orthorhombic Ca4 In1 N1 (Cmcm, #63)
functional: r2SCAN+rVV10
In 5s electron count per atom (filled states): 1.6
normalized first moment of the occupied In 5s projected density of states about EF: -5.10 eV
In 5p electron count per atom (filled states): 3.8
normalized first moment of the occupied In 5p projected density of states about EF: -0.90 eV
N 2p electron count per atom (filled states): 4.9
normalized first moment of the occupied N 2p projected density of states about EF: -2.32 eV

LaTiPt2Cu (I-4m2)
functional: r2SCAN
absorption cross section per particle volume (C_abs/V) for a small sphere immersed in water, 400 to 700 nm: 15 μm²/μm³
absorption cross section per particle volume (C_abs/V) for a small sphere immersed in water, 700 to 1350 nm: 5.8 μm²/μm³